Computed values

Compound & Symmetry & System & Theory & Remark & Formation energy ΔE$_f$ with the Fermi level at the center of the bandgap [eV] \\
\hline
Ba$_2$O$_5$Y$_2$ & C2/m, #12 & hydrogen interstitial (H$_{\mathrm{i}}$), in the growth that favours it most & r²SCAN with HSE06 band edges & - & 0.42 \\
Ag$_2$CdO$_4$ & I4$_1$/a, #88 & cadmium interstitial (Cd$_{\mathrm{i}}$), in equilibrium with the phases into which the crystal would decompose & r²SCAN with HSE06 band edges & further charges may be stable & 2.43 \\
Pd3P2S8 & P-3m1 & Gd on Pd's site, in the growth that favours it most & r²SCAN+rVV10 with HSE06 band edges & - & 1.72 \\
aluminum vanadate & C2/m, #12 & silicon dopant on a vanadium site (Si$_{\mathrm{V}}$), in the growth that favours it most & r²SCAN with HSE06 band edges & further charges may be stable & 2.42 \\
calcio-olivine (dicalcium silicate) & - & aluminum dopant on a silicon site (Al$_{\mathrm{Si}}$), in the growth that favours it most & r²SCAN with HSE06 band edges & further charges may be stable & 0.07 \\
In2(CN2)3 & R-3c & Al on In's site, in equilibrium with the phases into which the crystal would decompose & r²SCAN with HSE06 band edges & - & 0.69 \\
Be$_3$Te$_4$Zn & P$\bar{4}$3m, #215 & beryllium interstitial (Be$_{\mathrm{i}}$), in the growth that favours it most & r²SCAN with HSE06 band edges & further charges may be stable & 3.00 \\
Al$_4$BaO$_7$ & Pnma, #62 & aluminum interstitial (Al$_{\mathrm{i}}$), in the growth that favours it most & r²SCAN with HSE06 band edges & further charges may be stable & -0.97 \\
ordered Mg$_{0.5}$Cd$_{0.25}$Zn$_{0.25}$O & I$\bar{4}$2m, #121 & vanadium dopant on a magnesium site, in the growth that favours it most & r²SCAN with HSE06 band edges & further charges may be stable & -1.01 \\
barium zinc niobate & P$\bar{3}$m1, #164 & titanium dopant on a niobium site (Ti$_{\mathrm{Nb}}$), in the growth that favours it most & r²SCAN with HSE06 band edges & - & -0.07 \\
CdZn4O5 & I-4m2 & Cl on O's site, site 4f at 0 0.5 0.06, in the growth that favours it most & r²SCAN with HSE06 band edges & further charges may be stable & -0.25 \\
SrTiO3 & R-3c & Eu on Sr's site, in the growth that favours it most & r²SCAN with HSE06 band edges & By its imaginary polar vibration the perfect crystal would distort at 0 K, and these numbers are for the undistorted form & -0.45 \\
K$_6$O$_7$Si$_2$ & P2$_1$/c, #14 & chlorine dopant on an oxygen site (Cl$_{\mathrm{O}}$), site 4e at 0.43 0.66 0.63, in the growth that favours it most & r²SCAN with HSE06 band edges & - & 1.27 \\
GaMgO$_4$Sc & Imma, #74 & magnesium on the scandium site (Mg$_{\mathrm{Sc}}$), in the growth that favours it most & r²SCAN with HSE06 band edges & further charges may be stable & 0.09 \\
ordered Mg$_{0.5}$Cd$_{0.5}$Te & P$\bar{4}$m2, #115 & manganese dopant on a magnesium site (Mn$_{\mathrm{Mg}}$), in the growth that favours it most & r²SCAN+rVV10 with HSE06 band edges & further charges may be stable & 0.09 \\
Ta9VO25 & I-4 & interstitial V, in the growth that favours it most & r²SCAN with HSE06 band edges & further charges may be stable & -1.07 \\
rhombohedral LaOF & R-3m & O on F's site, in the growth that favours it most & r²SCAN with HSE06 band edges & - & -0.76 \\
ordered BeSn$_{0.5}$Ge$_{0.5}$P$_2$ & I$\bar{4}$, #82 & manganese dopant on a tin site (Mn$_{\mathrm{Sn}}$), in the growth that favours it most & r²SCAN with HSE06 band edges & - & 1.25 \\
KLaNaNbO$_5$ & P4/nmm, #129 & tungsten dopant on a niobium site (W$_{\mathrm{Nb}}$), in the growth that favours it most & r²SCAN with HSE06 band edges & - & -1.18 \\
barium metaniobate & Pbam, #55 & promethium dopant on a barium site (Pm$_{\mathrm{Ba}}$), in the growth that favours it most & r²SCAN with HSE06 band edges & further charges may be stable & -0.58 \\
triclinic tungsten trioxide & - & molybdenum dopant on a tungsten site (Mo$_{\mathrm{W}}$), site 2i at 0.26 0.03 0.78, in the growth that favours it most & r²SCAN with HSE06 band edges & - & 0.06 \\
A-type lanthanum oxide & - & platinum dopant on a lanthanum site (Pt$_{\mathrm{La}}$), in the growth that favours it most & r²SCAN with HSE06 band edges & further charges may be stable & 0.96 \\
La4N2Se3 & C2/c & F on Se's site, site 4e at 0 0.4 0.25, in the growth that favours it most & r²SCAN+rVV10 with HSE06 band edges & further charges may be stable & -0.37 \\
scheelite strontium tungstate & I4$_1$/a, #88 & niobium dopant on a tungsten site (Nb$_{\mathrm{W}}$), in the growth that favours it most & r²SCAN with HSE06 band edges & further charges may be stable & 0.49 \\